Mg_3 on clean Ti-terminated TiN(111), unreacted with the surface / RPBE (remark: the same calculation in r2SCAN+rVV10 missed its lab check; the slab's magnetism may be an artefact; the heaped form may be barely stable, or a saddle) / energy of the heaped or upright form less the flat-lying form: 1.28 eV
gaseous IrMe, name: methyliridium / PBE0-D3(BJ)//ωB97X-D3(BJ) (remark: the singlet is spin-contaminated, so the true gap is probably about twice this) / electronic energy of the singlet relative to the triplet: 0.35 eV
monoclinic (P21/c) Hf0.5Zr0.5O2 with Ca on 3.12% of the cation sites and compensating vacancies on 1.56% of the O sites, clamped to the polar phase's (111) plane at 0% biaxial strain, in its own lowest orientation, one quasi-random Zr16Hf15CaO63 cell / r2SCAN+rVV10 (remark: the monoclinic phase is strongly distorted) / mean Born effective charge of Ca: 2.56 e / mean Born effective charge of Hf: 5.21 e / mean Born effective charge of Zr: 5.28 e / mean Born effective charge of O: -2.62 e
NiSi (Pnma), MnP-type structure, axes b < a < c, in tension along [011], other stresses relaxed / DFT (r2SCAN) (remark: the structure may change to another form before the highest stress) / strain energy (at 15% tensile strain): 91.2 meV/atom / strain energy (at 17.5% tensile strain): 114.5 meV/atom / strain energy (at 18.8% tensile strain): 127.9 meV/atom / strain energy (at 19.4% tensile strain): 135.1 meV/atom
gas-phase dissociative electron attachment e⁻ + Si(iBu)F2 → SiF2 + iBu⁻ / PBE0-D3(BJ)//ωB97X-D3(BJ) (remark: not checked against measurements) / thermochemical threshold energy at 0 K: 1.86 eV
BN (F-43m, No. 216), Zn interstitial, charge +2, no free-carrier scattering, 1e20 defects/cm³ / r2SCAN + T-matrix and Boltzmann transport (remark: this method missed its lab check on dopants that give free carriers; the defect's scattering is probably a little low) / mean phonon-defect scattering rate from the force-constant change alone (3 THz): 0.28 ns⁻¹ / mean phonon-defect scattering rate from the force-constant change alone (4 THz): 0.91 ns⁻¹ / mean phonon-defect scattering rate from the force-constant change alone (6 THz): 4.9 ns⁻¹ / mean phonon-defect scattering rate from the force-constant change alone (8 THz): 18 ns⁻¹ / mean phonon-defect scattering rate from the force-constant change alone (12 THz): 150 ns⁻¹ / mean phonon-defect scattering rate from the force-constant change alone (16 THz): 220 ns⁻¹
bare (0001) face of ruthenium, reaction [C6H13S]* + Ru(tmm)(CO)3 → [C6H13S]Ru(tmm)(CO)2* + CO (Ru(tmm)(CO)3 = tricarbonyl(trimethylenemethane)ruthenium) at a full inhibitor layer of hexanethiol (bound by HexSH → C6H13S* + ½ H2; 5.7 per nm²), 1.57 nm² cell, gas at 10 Pa / transition-state theory on r2SCAN+rVV10 (remark: not checked against measurements; a higher saddle may lie on the way; from a constrained structure, not a true saddle; with estimated vibrations) / Arrhenius activation energy of the reaction from the adsorbed state (250 °C): 2.33 eV / log10 of the prefactor of the reaction from the adsorbed state in s⁻¹ (250 °C): 12.5 / log10 of the rate constant of the reaction from the adsorbed state in s⁻¹ (250 °C): -10.0 / log10 of the reaction probability per collision (250 °C): -25.9
SiCl2I2 adsorbed on Mo/Si-terminated tetragonal MoSi2(110) / r2SCAN+rVV10//rev-vdW-DF2 (remark: the same calculation in rev-vdW-DF2 missed its lab check) / adsorption energy (negative if bound): -2.63 eV / formation energy (against HCl(g), SiH4(g), HI(g) and H2(g)): -5.61 eV
hydroxylated monoclinic HfO$_{2}$(-111) surface with terminal and bridging OH densities of 2.3 and 2.3 nm⁻², respectively, reaction O-Hf(NMe2)3* + O → O-Hf(NMe2)2(NMeCH2)* + OH (hydrogen abstraction by a radical; following O-H* + Hf(NMe2)4 → O-Hf(NMe2)3* + HNMe2; the grafted Hf is bonded to two O of the surface), 1.31 nm² cell / RPBE//r2SCAN+rVV10 (remark: not checked against measurements) / reaction energy (from the separated reactants to the separated products): -0.81 eV / reaction energy (from the separated reactants to the separated products, at the best site found): -1.01 eV
gas-phase cleavage of the parent ion SiCl$_{2}$(NH$_{2}$)⁺ into the fragment ion SiCl(NH$_{2}$)⁺ and atomic Cl / ωB97M-V//ωB97X-D3(BJ) (remark: not checked against measurements) / dissociation energy at 0 K: 4.72 eV
amorphous Ta2O5 with 4.7 OH per nm², reaction HfI4 → HfI3* + I*, 1.27 nm² cell / HSE06-D3(BJ)//r2SCAN+rVV10 (remark: not checked against measurements; one patch of a glass that a learned potential made; the slab has a lower form) / reaction energy (from the separated reactants to the adsorbed products, with the surface annealed): -2.62 eV
the aqueous conversion of [Co(C2H3N4)(H2O)5]⁺ (octahedral, quartet, ligand bound by 1 ring N) to [Co(C2H4N4)(OH)(H2O)4]⁺ (octahedral, quartet, ligand bound by 1 ring N, protonated at ring N), balanced by liquid water; ligand, in any protonation state: 3-amino-1,2,4-triazole / ωB97M-V/SMD//B3LYP-D4 with no outer waters (remark: not checked against measurements) / standard Gibbs energy change at 25 °C: 8.5 kJ/mol
gas-phase dissociative electron attachment e⁻ + AlF3(NCMe) → AlF2(NCMe) + F⁻, NCMe: acetonitrile / B2GP-PLYP-D3(BJ)//ωB97X-D3(BJ) (remark: not checked against measurements) / thermochemical threshold energy at 0 K: 3.77 eV
gas-phase dissociative ionization e⁻ + tBuCOOH → CH3C(CH2)(CH3)C(O)OH + H⁺ + 2 e⁻, parent molecule: pivalic acid / r2SCAN-D4//ωB97X-D3(BJ) / thermochemical threshold energy at 0 K: 17.71 eV
Si(100)-(2×1), with one NH2 and one H on each dimer, and every NH2 on the same side of the row, etch step (*Si)2(*SiH)Si(NH2) + H2O(g) + H2O(g) → (*Si)(*SiH)Si(NH2)(OH) + *SiH + H2O(g) (H2O breaking the Si-Si back bond, with a second H2O as the proton's relay), 1.18 nm² cell / r2SCAN+rVV10 (remark: not checked against measurements) / co-adsorption energy of both molecules before reaction (negative if bound): -1.17 eV / reaction energy (from the separated reactants to the separated products): -0.39 eV / reaction energy (from the separated reactants to the separated products, at the best site found): -0.53 eV / reaction energy (from the separated reactants to the adsorbed products, before desorption): -0.90 eV / desorption energy of the gaseous product: 0.51 eV
reactant complex of the gas-phase reaction HfCpCl3 + Si(OCH3)(OSiH3)3 → Hf(CH3O)Cl3 + Si(OSiH3)3(cyclo[CHCHCHCHCH]), singlet; second reactant: a molecular model of a methoxy group; surface modeled: silica / ωB97X-D3(BJ) / Hf-C distance (bond that the reaction breaks): 2.46 Å / Hf-C Mayer bond order (bond that the reaction breaks): 1.92 / Si-O distance (bond that the reaction breaks): 1.67 Å / Si-O Mayer bond order (bond that the reaction breaks): 0.97 / Hf-O distance (bond that the reaction forms): 2.31 Å / Hf-O Mayer bond order (bond that the reaction forms): 0.28
H–I bond scission in adsorbed HI to give adatoms on oxygen-precovered Mo(110) (10.7 O atoms/nm²), 1.12 nm² cell / rev-vdW-DF2 (remark: this method missed its lab check on clean surfaces' barriers; the layer has a lower arrangement that the search missed; any barrier to entering the layer is left out; the saddle is mainly another motion than the bond's breaking) / energy of the transition state relative to the gas-phase reactant: -0.55 eV
α-quartz SiO$_{2}$ (P3$_{2}$21, No. 154), Ga-H pair (Ga$_{\mathrm{Si}}$–H$_{\mathrm{i}}$), charge -1, spin 1/2, about C1 symmetry, nucleus: O with 1 Si at 1.57 Å and 1 Ga at 1.82 Å, 1.82 Å from the atom with the most spin / hybrid DFT (HSE06) (remark: this charge is never the stable one) / isotropic ¹⁷O hyperfine coupling a: -93.7 MHz / axial ¹⁷O hyperfine coupling b (A∥ = a + 2b): -10.3 MHz / quadrupole coupling eQVzz/h of ¹⁷O: -4.82 MHz / field-gradient asymmetry η: 0.27 / net spin on the atom (in its Voronoi cell): 0.072 electrons / net s spin on the atom (in its PAW sphere): 0.011 electrons
isolated neutral Li–Lu atom pair, lowest electronic state found, classical scattering by the repulsive part of the potential, by centre-of-mass energy / scalar-relativistic Hartree-Fock (remark: not checked against measurements) / momentum-transfer cross section (at 100 eV): 2.18 Å² / momentum-transfer cross section (at 300 eV): 1.12 Å² / momentum-transfer cross section (at 1000 eV): 0.501 Å² / momentum-transfer cross section (at 3000 eV): 0.212 Å²
ZrB$_{2}$ (P6/mmm, No. 191), Al substitutional on Zr / optB86b-vdW on r2SCAN geometries (remark: not checked against measurements; may not be converged with the cell's size) / solution energy (against bulk Al and bulk Zr): 3.54 eV
wurtzite GaN (P63mc), Ge on N's site, net spin 1 μB at charge 0 and 0 μB at charge -1 / HISS (remark: such barriers missed their lab check, and real ones can be far lower) / classical capture barrier from the configuration-coordinate curves (electron capture at charge 0): 0.58 eV / Marcus capture barrier (electron capture at charge 0): 0.67 eV / Marcus capture barrier (hole capture at charge -1): 1.04 eV
atomic H adsorbed on Ir(111) precovered with 7.8 F per nm², 1.03 nm² cell / rev-vdW-DF2 (remark: this method missed its lab check on clean surfaces) / formation energy (against H2(g)): -0.46 eV / change in adsorption energy from the clean surface (positive if weaker): 0.04 eV
Ga$_{2}$O$_{3}$ in the amorphous state, Ga atom (bonded to 4 O at 1.86 to 1.88 Å), defect-free, quenched sample 4 / LAK on r2SCAN geometries (remark: such values missed their lab check; a learned potential made the glass) / quadrupole coupling C_Q of ⁷¹Ga: -19.5 MHz
regular Al-O bond near the interface of Al2O3 on GaN(0001), 1.6 Å into the amorphous Al2O3 from interface 1, the Ga face, (0001), of GaN against Al2O3, total charge 0, reaction: Al-O + H2O → Al-OH + H-O / DFT (r2SCAN) (remark: one path at one site in one model; the bonds that change differ from those named; a higher saddle may be missing; more than one step, with one saddle converged; not checked against measurements) / forward barrier: 1.09 eV / reverse barrier: 0.57 eV